DFT results

| Formula | Space group | Functional | Remark | Average electron effective mass [m0] |
|---|---|---|---|---|
| TiRhAs | F-43m | PBEsol | - | 0.59 |
| In4GeP2S | I-42m | mBEEF | - | 0.06 |
| Sc4Al3N7 | R-3m | r²SCAN | - | 0.38 |
| CdLuAlSe3Te | P1 | optB86b-vdW | - | 0.22 |
| ZnInGaHfN4 | Pm | optB88-vdW | - | 0.15 |
| InAl4As3Bi2 | Imm2 | TASK | - | 0.10 |
| Ca3AsF3 | P21/m | r2SCAN+D3(BJ)-ATM | - | 0.52 |
| NaFeO6Br | P312 | SCAN | doubtful | 3.73 |
| HgPb2Cl4 | C2/m | vdW-DF3-opt2 | - | 0.29 |
| MgCdGe2P4 | I-4 | GLLB-SC | doubtful | 0.25 |
| Ag2GaAlO4 | P-6m2 | TASK | - | 0.53 |
| ordered Sc0.5In0.5N | P4/nmm | PBEsol | - | 0.29 |
| Ca2ZnO3 | Immm | r²SCAN | - | 0.37 |
| TlGa2AlAs4 | I-42m | r²SCAN | - | 0.04 |
| ZnSiSb2 | I-42d | PBEsol | - | 0.15 |
| Cs2TlCl3 | Immm | LDA | - | 0.61 |
| Rb4AuBr3 | Cmmm | PBEsol | doubtful | 0.59 |
| NaGaSnO4 | I-4 | r²SCAN | - | 0.41 |
| Cs2K2OBr2 | I4/mmm | vdW-DF-C09 | - | 0.35 |
| LuNbS4 | P2/c | vdW-DF2 | - | 1.15 |
| Sr2LaSbO6 | C2/m | TASK | - | 0.61 |
| MgCd2WO6 | R3 | LMBJ | doubtful | 1.72 |
| Cs2Zn2SnTe4 | C2/m | r²SCAN | doubtful | 0.35 |
| BeCd5Se2Te4 | P3m1 | r²SCAN | - | 0.12 |